When eta-Ta2N3 is calculated with r2SCAN, the 400–700 nm absorption cross section per volume of a sphere in water in the small-particle limit is 7.8 μm²/μm³ and the 700–1350 nm absorption cross section per volume of a sphere in water in the small-particle limit is 3.1 μm²/μm³.
We ran r2SCAN on trigonal Ti2Ni3CuAl2 (No. 156) and found that its 400–700 nm absorption cross section per volume of a sphere in water in the small-particle limit is 11 μm²/μm³ and its 700–1350 nm absorption cross section per volume of a sphere in water in the small-particle limit is 4.6 μm²/μm³.
We ran r2SCAN on monoclinic LaPd9Au3 (No. 12) and found that its 400–700 nm absorption cross section per volume of a sphere in water in the small-particle limit is 16 μm²/μm³ and its 700–1350 nm absorption cross section per volume of a sphere in water in the small-particle limit is 5.1 μm²/μm³.
We ran r2SCAN on hexagonal TaZn2 (No. 194) and found that its 400–700 nm absorption cross section per volume of a sphere in water in the small-particle limit is 17 μm²/μm³ and its 700–1350 nm absorption cross section per volume of a sphere in water in the small-particle limit is 3.8 μm²/μm³.
We ran r2SCAN on RhPt3Zn (Cmcm) and found that its 400–700 nm absorption cross section per volume of a sphere in water in the small-particle limit is 11 μm²/μm³ and its 700–1350 nm absorption cross section per volume of a sphere in water in the small-particle limit is 2.8 μm²/μm³.
We ran r2SCAN on Ta3V2W4 (P-3m1) and found that its 400–700 nm absorption cross section per volume of a sphere in water in the small-particle limit is 12 μm²/μm³ and its 700–1350 nm absorption cross section per volume of a sphere in water in the small-particle limit is 4.8 μm²/μm³.
When tetragonal PtTl2 (No. 140) is calculated with r2SCAN, the 400–700 nm absorption cross section per volume of a sphere in water in the small-particle limit is 16 μm²/μm³ and the 700–1350 nm absorption cross section per volume of a sphere in water in the small-particle limit is 3.0 μm²/μm³.
We ran r2SCAN on tetragonal La2Pt3AuSn4 (No. 115) and found that its 400–700 nm absorption cross section per volume of a sphere in water in the small-particle limit is 20 μm²/μm³ and its 700–1350 nm absorption cross section per volume of a sphere in water in the small-particle limit is 7.2 μm²/μm³.
When rhombohedral BaCaPtAl (No. 160) is calculated with r2SCAN+rVV10, the 400–700 nm absorption cross section per volume of a sphere in water in the small-particle limit is 43 μm²/μm³ and the 700–1350 nm absorption cross section per volume of a sphere in water in the small-particle limit is 7.3 μm²/μm³.
We ran r2SCAN on orthorhombic TiWB (No. 69) and found that its 400–700 nm absorption cross section per volume of a sphere in water in the small-particle limit is 11 μm²/μm³ and its 700–1350 nm absorption cross section per volume of a sphere in water in the small-particle limit is 4.6 μm²/μm³.
When hexagonal LaScAl6 (No. 187) is calculated with r2SCAN, the 400–700 nm absorption cross section per volume of a sphere in water in the small-particle limit is 10 μm²/μm³ and the 700–1350 nm absorption cross section per volume of a sphere in water in the small-particle limit is 3.6 μm²/μm³.
When tetragonal Y5CS4 (No. 139) is calculated with r2SCAN, the 400–700 nm absorption cross section per volume of a sphere in water in the small-particle limit is 29 μm²/μm³ and the 700–1350 nm absorption cross section per volume of a sphere in water in the small-particle limit is 18 μm²/μm³.